trigonal Ti5Cu3Al2 (P3m1) was studied in PET-OMat-S (machine-learned potential), where its formation energy per atom equals -0.05 eV/atom.